LAK with a full core hole on r2SCAN geometries gives an O atom (neighbours Ga at 1.86 Å (which has 4 O), Ga at 1.86 Å (4 O), In at 2.11 Å (5 O)) in low-density amorphous InGaZnO<sub>4</sub> (5.24 g/cm³) (defect-free, quenched sample 1, 1 eV broadening, energy scale calibrated to ZnO's measured peak) (remark: such values missed their lab check; a learned potential made the glass) an oxygen K-edge XAS onset (0.25 Mb cross-section threshold) of 532.35 eV, a center of mass of the O K-edge XAS spectrum between 528 and 548 eV of 538.68 eV, an energy position of peak 1 of 2 in the O K-edge X-ray absorption near-edge structure of 534.4 eV and an E<sub>peak</sub> (O K-edge XAS, 2nd of 2 peaks) of 538.1 eV.
r2SCAN with half a core hole predicts that an O atom (neighbours In at 1.99 Å (which has 4 O), In at 2.05 Å (5 O), In at 2.13 Å (6 O); 2.01 Å from the defect) at an O vacancy (charge +2; the missing O was bonded to 3 In; nearest metals In at 2.2 Å, In at 2.3 Å, In at 2.3 Å, In at 3.6 Å and In at 3.6 Å) in amorphous In-Ga oxide (In:Ga = 3:1) (1 eV broadening, energy scale calibrated to ZnO's measured peak) (remark: such values missed their lab check; a learned potential made the glass) has an oxygen K-edge XAS onset (0.25 Mb cross-section threshold) of 530.97 eV, a center of mass of the O K-edge XAS spectrum between 528 and 548 eV of 538.80 eV, an energy position of peak 1 of 3 in the O K-edge X-ray absorption near-edge structure of 533.6 eV, an E<sub>peak</sub> (O K-edge XAS, 2nd of 3 peaks) of 539.4 eV and a position of the 3rd of 3 oxygen K-edge X-ray absorption peaks of 545.6 eV.